compound  system  theory  remark  dopant or impurity segregation energy, bulk Cu substitutional site as zero (negative if trapped) [eV]
magnesium at the Σ17 (410)[001] symmetric tilt boundary in face-centered cubic copper  substituting for Cu 1.5 Å from the boundary plane, one solute atom per 0.79 nm²  r²SCAN  this method missed its lab check  -0.12